Simulation summary

tetragonal Al4Ni [I4/m, tetragonal], (110) face, film thickness 4.3 Å by GGA-PBE → N(E) within ~0.2 eV of E_F 0.714 states/eV per atom
K2NaSb [P63mc] by MS2 → average volume per atom 38.9 Å3/atom
tetragonal GeSi4C5 [I-4m2, tetragonal], neutral interstitial C (C_i), cell size N_atoms = 50 by PW91 (remark: doubtful: the moment doesn't fit the electron count, so bands are partly filled on this k-mesh) → total spin magnetic moment of the cell 1.852 μ_B, maximum atom-resolved spin moment 0.323 μ_B
β-Co, (110) face, film thickness 8.6 Å by DFT-LDA (remark: doubtful: it includes the strain energy of another functional's geometry) → surface energy per unit area 3.86 J/m²; vs measured: Co (Fm-3m): mean surface energy 2.282 J/m² (high temperature, near melting point)
monoclinic NbYO4 [P2/c, monoclinic] by GGA-PBE → a-axis lattice constant 5.119 Å, lattice constant b 5.474 Å, cell parameter along the c axis 5.327 Å, crystal density 5.498 g/cm³, mean nearest-neighbour (NN) spacing 1.971 Å, β (conventional cell) 95.90 deg; vs measured: NbYO4 (β-fergusonite, C2/c): density 5.57 g/cm³ (calculated from cell)
Pb2GeSi9C12 [P3m1] by GGA-PBEsol → hole effective mass (harmonic mean over directions) 0.640 m₀, PbSi3C4–GeSi3C4 mixing energy (P-43m endmembers as reference) 5.696 meV/atom
trigonal AlGa3N4 [P3m1, trigonal], (11-20) face, film thickness 4.7 Å by GGA-PBEsol → electron affinity (EA) 4.13 eV
1T-HfS2 [P-3m1], under -3% of biaxial strain in the (0001) plane by PBE+D3(BJ) → a-axis lattice constant 3.497 Å, cell parameter along the c axis 5.821 Å; vs measured: unstrained HfS2 (hexagonal, P-3m1): a = 3.64, c = 5.84 Å